When I_Te (site 2 of 3) in Bi2Sb2Se3Te3 (space group R3m, No. 160) (x_I = 16.7%) is calculated with rVV10, the calculated gap between filled and empty levels is 0.000 eV. When P_S in WMoS2Te2 (space group P-6m2, No. 187) (1 out of 8) is calculated with PBE+rVV10L, the calculated gap between filled and empty levels is 0.000 eV. We ran LDA on PbGeO4 (space group Cmmm, No. 65) and found that its calculated gap between filled and empty levels is 0.050 eV. We ran GGA-PBE on Si_Ga (site 2 of 3) in In3Ga3As5Sb (space group Pm, No. 6) (1 out of 6) and found that its calculated gap between filled and empty levels is 0.000 eV.